According to PBE+D3(BJ), InGaS2 (space group No. 160) has an a-axis lattice constant of 3.723 Å, a unit-cell edge length c of 23.64 Å, a ρ of 4.364 g/cm³ and an average nearest-neighbor distance of 2.442 Å.

At the PET-OMat-S (machine-learned potential) level, elpasolite Cs2LiLaCl6 (space group Fm-3m) shows a volume of 31.9 A^3/atom.